DFT results

- Co2MoTa [No. 65]: PBE average DOS within approximately ±0.4 eV of the Fermi level 0.947 states/eV per atom
- (11-20) AlInScN3 surface [No. 156], 4.7 Å film: PBEsol workfunction 4.39 eV